Simulation summary

orthorhombic Ag₂BaSnSe₄(100)/hexagonal Si₃N₄(10-10)
functional: r2SCAN+rVV10
work per unit area to separate the interface into two free surfaces: 1.09 J m⁻²
shortest distance across the interface: 1.84 Å
interfacial dipole: -1.00 eV

P21/m TaSe3(10-1) on Fm-3m TiC(100)
functional: r2SCAN+rVV10
work per unit area to separate the interface into two free surfaces: 0.381 J m⁻²
shortest distance across the interface: 1.95 Å
contact potential difference: 0.507 eV

Fd-3m ZnAl2S4(111) on R-3m RbErO2(0001)
functional: r2SCAN+rVV10
work per unit area to separate the interface into two free surfaces: 1.97 J m⁻²
shortest distance across the interface: 1.80 Å
interfacial dipole: 4.89 eV

4H SiC(11-20)/cubic SrO(100)
functional: r2SCAN+rVV10
work per unit area to separate the interface into two free surfaces: 1.83 J m⁻²
shortest distance across the interface: 1.82 Å
interfacial dipole: 5.46 eV